Calculated properties

| Compound | Symmetry | System | Functional | Remark | Result |
|---|---|---|---|---|---|
| AsGa2In2Sb3 | Pmm2 | - | DFT-PBEsol | - | V/N 30 Å³/atom |
| Au2SSe3Tl2 | Amm2 | +1.2% uniaxial strain along [010] | DFT-r2SCAN | - | DOS within ~0.2 eV of EF 0.046 states/eV per atom; strain energy 0.315 meV atom⁻¹; stress along the uniaxial loading direction (positive for tension) 0.316 GPa |
| Bi3Br2ISr6 | C2/m | - | HISS | - | V/N 39 Å³/atom |
| Au4Al | I4/m | - | DFT-PBEsol | - | DOS within ~0.4 eV of EF 0.283 states/eV per atom |
| Hg2MgS6Zn3 | P3m1 | - | DFT-PBEsol | - | calculated bandgap 0.8 eV |
| Fr2BaSrF6 | Fm-3m | - | DFT-HSE06 | - | V/N 24 Å³/atom |
| ordered Sn0.6Si0.4 | Imm2 | +1% uniaxial strain along [010], other dimensions held | DFT-PBEsol | - | lowest optical-branch frequency at the BZ center (negative for an imaginary mode) 35.74 1/cm |
| CuLaNiZn | R3m | - | DFT-HSE06 | - | calculated bandgap 0.0 eV |
| NbPt2 | I4/mmm | - | DFT-r2SCAN | without LO-TO splitting | highest optical phonon frequency at Γ 171 1/cm |
| zinc-blende SrTe | - | - | DFT-PBEsol | - | V/N 50 Å³/atom |
| BiIMgS2 | C2/m | - | DFT-HSE06 | - | unit cell dimension a 13.18 Å; lattice parameter b 4.018 Å; c lattice constant 9.807 Å; ρ_calc 5.434 g/cm³; mean NN distance 2.630 Å; β (conventional cell) 93.05 degrees |
| ordered AlAs0.6Sb0.4 | R3m | - | MACE-MPA-0 (machine-learned potential) | - | V/N 26 Å³/atom |
| CHf6NO | P312 | - | DFT-PBEsol | - | DOS within ~0.4 eV of EF 0.680 states/eV per atom; G_VRH 102.0 GPa; Hill Young's modulus EH 258.0 GPa; highest Gamma-point phonon wavenumber of the calculated cell 614.7 1/cm; energy relative to the composition-weighted average of Hf6N2O and Hf6C2O in their P-31m forms -2.066 meV atom⁻¹; Hill-averaged Poisson ratio 0.265 |
| CsInCl2 | R-3m | - | DFT-PBEsol | - | effective mass of electrons 0.48 mₑ |
| CuLa2LiO2S2 | P-4m2 | -0.8% biaxial strain in the (100) plane | DFT-r2SCAN | - | calculated bandgap 2.4 eV |
| AsBaGe | P-6m2 | - | DFT-PBEsol | - | V/N 28 Å³/atom |